formula	symmetry	theory	result
scandium vanadate	Cmcm, No. 63	GAM	onset of the high-absorption region (α ≥ 10/μm) 3.436 eV; reflectivity R(λ = 589 nm) 17.44 %; 589 nm refractive index 2.434; extinction coefficient k at 589 nm 0.000; 193 nm refractive index 2.061; extinction coefficient k at 193 nm 1.440
SrMg2Al2N4	Cm	DFT (PBEsol)	onset of the high-absorption region (α ≥ 10/μm) 3.351 eV; reflectivity R(λ = 589 nm) 18.64 %; 589 nm refractive index 2.520; extinction coefficient k at 589 nm 0.000; 193 nm refractive index 2.184; extinction coefficient k at 193 nm 1.211
Se4TeZr	P2/m, No. 10	r²SCAN+D3(BJ)	onset of the high-absorption region (α ≥ 10/μm) 1.385 eV; reflectivity R(λ = 589 nm) 44.80 %; 589 nm refractive index 3.474; extinction coefficient k at 193 nm 1.626
Ir4As4TeSe3	R3	r2SCAN meta-GGA	onset of the high-absorption region (α ≥ 10/μm) 2.115 eV; reflectivity R(λ = 589 nm) 46.02 %; 589 nm refractive index 5.179; extinction coefficient k at 589 nm 0.445; 193 nm refractive index 1.785; extinction coefficient k at 193 nm 2.404
Ba2GePbS8Sr2	Pm, No. 6	DFT (PBEsol)	onset of the high-absorption region (α ≥ 10/μm) 2.613 eV; reflectivity R(λ = 589 nm) 22.04 %; 589 nm refractive index 2.750; extinction coefficient k at 589 nm 0.216; 193 nm refractive index 2.109; extinction coefficient k at 193 nm 2.066
Yb2O2S	P-3m1	r2SCAN meta-GGA	onset of the high-absorption region (α ≥ 10/μm) 5.084 eV; reflectivity R(λ = 589 nm) 15.04 %; 589 nm refractive index 2.267; extinction coefficient k at 589 nm 0.000; 193 nm refractive index 2.836; extinction coefficient k at 193 nm 0.909
Ca6FNSn2	Fm-3m, No. 225	BEEF-vdW	onset of the high-absorption region (α ≥ 10/μm) 0.974 eV; reflectivity R(λ = 589 nm) 40.99 %; 589 nm refractive index 3.512; extinction coefficient k at 589 nm 1.856; 193 nm refractive index 0.909; extinction coefficient k at 193 nm 1.410
BiGa2AlN4	Ama2	HSE12	onset of the high-absorption region (α ≥ 10/μm) 2.469 eV; reflectivity R(λ = 589 nm) 26.27 %; 589 nm refractive index 3.103; extinction coefficient k at 589 nm 0.014; 193 nm refractive index 2.722; extinction coefficient k at 193 nm 1.799
Cu2HgGeTeS3	Cm	HSE06 hybrid DFT	onset of the high-absorption region (α ≥ 10/μm) 1.881 eV; reflectivity R(λ = 589 nm) 31.11 %; 589 nm refractive index 3.405; extinction coefficient k at 589 nm 0.606; 193 nm refractive index 2.123; extinction coefficient k at 193 nm 1.726
Cd2CsO8Ti2Tl3	P-4, No. 81	r²SCAN50+SOC	onset of the high-absorption region (α ≥ 10/μm) 6.163 eV; reflectivity R(λ = 589 nm) 9.837 %; 589 nm refractive index 1.914; extinction coefficient k at 589 nm 0.000; 193 nm refractive index 2.598; extinction coefficient k at 193 nm 0.348
lithium silver chloride (LiAg3Cl4)	I-42m, No. 121	DFT (PBEsol)	onset of the high-absorption region (α ≥ 10/μm) 4.007 eV; reflectivity R(λ = 589 nm) 11.85 %; 589 nm refractive index 2.033; extinction coefficient k at 589 nm 0.161; 193 nm refractive index 2.432; extinction coefficient k at 193 nm 0.523
As2Ba3S8	P-3m1, No. 164	DFT-LDA	onset of the high-absorption region (α ≥ 10/μm) 2.851 eV; reflectivity R(λ = 589 nm) 22.97 %; 589 nm refractive index 2.828; extinction coefficient k at 589 nm 0.177; 193 nm refractive index 2.008; extinction coefficient k at 193 nm 2.072
SSeSn	Pmc21, No. 26	rev-vdW-DF2	onset of the high-absorption region (α ≥ 10/μm) 1.652 eV; reflectivity R(λ = 589 nm) 37.38 %; 589 nm refractive index 3.808; extinction coefficient k at 589 nm 1.100; 193 nm refractive index 1.443; extinction coefficient k at 193 nm 2.474
strontium magnesium hydride (Sr2MgH6)	P-3m1, No. 164	TASK	onset of the high-absorption region (α ≥ 10/μm) 5.160 eV; reflectivity R(λ = 589 nm) 9.482 %; 589 nm refractive index 1.890; extinction coefficient k at 589 nm 0.000; 193 nm refractive index 2.419; extinction coefficient k at 193 nm 1.043
stannite Cu2GeHgS4	-	r2SCAN meta-GGA	onset of the high-absorption region (α ≥ 10/μm) 1.675 eV; reflectivity R(λ = 589 nm) 28.82 %; 589 nm refractive index 3.012; extinction coefficient k at 589 nm 0.911; 193 nm refractive index 2.102; extinction coefficient k at 193 nm 1.390
MgTe	Fm-3m	r2SCAN meta-GGA	onset of the high-absorption region (α ≥ 10/μm) 2.997 eV; reflectivity R(λ = 589 nm) 26.13 %; 589 nm refractive index 3.091; extinction coefficient k at 589 nm 0.000; 193 nm refractive index 1.745; extinction coefficient k at 193 nm 2.741